First-principles data

optB88-vdW on rev-vdW-DF2 geometries predicts that an ordered monolayer of the carboxylic acid C13H26O2 (R-COOH → RCOO* + ½ H2, R = dodecyl) on pristine Cu(100) (molecules packed at 4.51 per nm², 2 to a cell) (remark: this kind of calculation missed its lab check; such changes were mostly too negative; noisy by about 0.05 eV) has a change in work function on coating of -0.68 eV.
r²SCAN+rVV10 on rev-vdW-DF2 geometries gives an ordered monolayer of the sulfonic acid C4H10O3S (R-SO3H → RSO3* + H*, R = butyl, H* on a surface anion) on pristine α-Al2O3(0001) (molecules packed at 5.11 per nm², 1 to a cell) (remark: this kind of calculation missed its lab check; such changes were mostly too negative) a change in work function on coating (the step in the vacuum level, with no band bending) of -1.99 eV.
rev-vdW-DF2 gives an ordered monolayer of the carboxylic acid C19H38O2 (R-COOH → RCOO* + ½ H2, R = octadecyl) on pristine Mo(110) (molecules packed at 4.77 per nm², 1 to a cell) (remark: this kind of calculation missed its lab check; such changes were mostly too negative; a carboxylate has bent over, and binds through its carbon too) a change in work function on coating of -0.89 eV.
r²SCAN+rVV10 on rev-vdW-DF2 geometries predicts that an ordered monolayer of the alkyne C12H5F17 (R-C≡CH → RCC* + ½ H2, R = 1H,1H,2H,2H-perfluorodecyl) on bare W(110) (2.36 molecules per nm², 1 per cell) (remark: this kind of calculation missed its lab check; such changes were mostly too negative) has a change in work function on coating of -0.16 eV.
r²SCAN+rVV10 on rev-vdW-DF2 geometries predicts that an ordered monolayer of the alcohol C12H26O (R-OH → RO* + H*, R = dodecyl, H* on a surface anion) on anatase-type TiO2 with a clean exposed (101) plane (molecules packed at 2.58 per nm², 1 to a cell) (remark: this kind of calculation missed its lab check; such changes were mostly too negative; protons moved, so the layer isn't quite the equation's product) has a change in work function on coating (the step in the vacuum level, with no band bending) of -1.38 eV.
rev-vdW-DF2 predicts that an ordered monolayer of the carboxylic acid C12H24O2 (R-COOH → RCOO* + H*, R = undecyl, H* on a surface anion) on adsorbate-free monoclinic HfO2(-111) surface (molecules packed at 2.29 per nm², 1 to a cell) (remark: this kind of calculation missed its lab check; such changes were mostly too negative) has a change in work function on coating (the step in the vacuum level, with no band bending) of -1.46 eV.
rev-vdW-DF2 predicts that an ordered monolayer of the alkyne C14H26 (R-C≡CH → RCC* + ½ H2, R = dodecyl) on bare Ru(0001) (3.97 molecules per nm², 1 per cell) (remark: this kind of calculation missed its lab check; such changes were mostly too negative) has a change in work function on coating of -1.28 eV.
r²SCAN+rVV10 on rev-vdW-DF2 geometries gives an ordered monolayer of the carboxylic acid C7H6O2 (R-COOH → RCOO* + H*, R = phenyl, H* on a surface anion) on adsorbate-free Cu2O(111) (molecules packed at 4.84 per nm², 3 to a cell) (remark: this kind of calculation missed its lab check; such changes were mostly too negative; a non-stoichiometric surface may be more stable; not every molecule is bonded to the surface; protons moved, so the layer isn't quite the equation's product; includes a rearrangement of the surface) a change in work function on coating (the step in the vacuum level, with no band bending) of -1.76 eV.
optB88-vdW on rev-vdW-DF2 geometries predicts that an ordered monolayer of the amine C12H27N (R-NH2 → RNH2*, R = dodecyl) on adsorbate-free monoclinic ZrO2(-111) surface (molecules packed at 2.25 per nm², 1 to a cell) (remark: this kind of calculation missed its lab check; such changes were mostly too negative) has a change in work function on coating (the step in the vacuum level, with no band bending) of -1.34 eV.